r2SCAN predicts that Ba3Lu2O6 (I4/mmm) has a barium 5p occupation number per atom of 5.9, a DOS-weighted average of E − E_VBM over occupied Ba 5p states of -11.12 eV, a lutetium 5d occupation number per atom of 1.5, a DOS-weighted average of E − E_VBM over occupied Lu 5d states of -2.06 eV, a lutetium 4f occupation number per atom of 14 and a DOS-weighted average of E − E_VBM over occupied Lu 4f states of -1.61 eV.
r2SCAN predicts that LaRh2GaGe (I4mm) has a La 5d PDOS at E_F (states/eV/La atom) of 0.87, a La 4f PDOS at E_F (states/eV/La atom) of 0.079, a Rh 4d PDOS at E_F (states/eV/Rh atom) of 0.36, a Ga 4s PDOS at E_F (states/eV/Ga atom) of 0.040, a Ga 4p PDOS at E_F (states/eV/Ga atom) of 0.30 and a Ge 4s PDOS at E_F (states/eV/Ge atom) of 0.029.
r2SCAN predicts that BaNi3Si2 (P6_3/mmc) has an imaginary dielectric function ε_2 (interband only) at 3 eV of 7.9 and an imaginary dielectric function ε_2 (interband only) at 5 eV of 6.4.
r2SCAN+rVV10 predicts that Cs2Sc2NpS6 (C2/m) has a conduction-band effective mass along a of 2.6 m_e and an effective mass of electrons along the crystallographic b axis of 3.8 m_e.
r2SCAN predicts that La3Mn2Si2N3 (I4/mmm) has a La 5d PDOS at E_F (states/eV/La atom) of 0.14, a La 4f PDOS at E_F (states/eV/La atom) of 0.020, a Mn 3d PDOS at E_F (states/eV/Mn atom) of 0.39, a Si 3p PDOS at E_F (states/eV/Si atom) of 0.14 and a N 2p PDOS at E_F (states/eV/N atom) of 0.029.
r2SCAN gives CsNa3PbO4 (P-1) a cesium 5p occupation number per atom of 5.9, a DOS-weighted average of E − E_VBM over occupied Cs 5p states of -7.07 eV, a lead 6s occupation number per atom of 1.1, a DOS-weighted average of E − E_VBM over occupied Pb 6s states of -6.66 eV, a lead 6p occupation number per atom of 1.1 and a DOS-weighted average of E − E_VBM over occupied Pb 6p states of -1.96 eV.
r2SCAN predicts that Au3GaBi2 (Imm2) has a mean Bader effective charge Q_B of Au of -0.58 e, a mean Bader effective charge Q_B of Ga of 0.66 e and a mean Bader effective charge Q_B of Bi of 0.54 e.
r2SCAN predicts that LaRhO3 (Imma) has a mean Bader effective charge Q_B of La of 2.15 e, a mean Bader effective charge Q_B of Rh of 1.34 e and a mean Bader effective charge Q_B of O of -1.16 e.
HSE06 gives KNaGdTaO5 (P4/nmm) a calculated band-gap energy of 4.86 eV.
r2SCAN+U predicts that Ba2SrNpO6 (P21/c) has an absolute local spin moment on Np including SOC of 0.98 Bohr magnetons.
r2SCAN+rVV10 gives KPaAs2 (R-3m) a distance to the convex hull of 0.0 meV/atom, an E_coh of 4.47 eV/atom, a ρ of 5.92 g/cm3 and a ΔE_f with SOC of -1.016 eV/atom.
r2SCAN+rVV10 predicts that PbBrCl (Pnma) has a modulus of rigidity of 15.8 GPa, a Young's modulus of 41.3 GPa, a Poisson ratio of 0.31, a ρ of 6.58 g/cm3, a bulk modulus (K) of 35.6 GPa and a Ranganathan–Ostoja-Starzewski anisotropy index of 0.55.